HSE06 hybrid DFT gives interstitial C next to interstitial F in 4H-SiC (P63mc) (4H polytype, charge -2, spin 1/2, about Cs symmetry, nucleus: C with 1 C at 1.45 Å and 3 Si at 1.80 to 1.93 Å, part of the defect and with the most spin, mean of 2 alike) an isotropic ¹³C hyperfine coupling a of 26.9 MHz, an axial ¹³C hyperfine coupling b (A∥ = a + 2b) of 28.9 MHz, a net spin on the atom (in its Voronoi cell) of 0.288 electrons, a net s spin on the atom (in its PAW sphere) of 0.009 electrons and a net p spin on the atom (in its PAW sphere) of 0.153 electrons.